{"formula": "orthorhombic Ag₂PdO₂", "sg": "No. 71", "xc": "r2SCAN meta-GGA", "conduction-band effective mass [m0]": 0.56}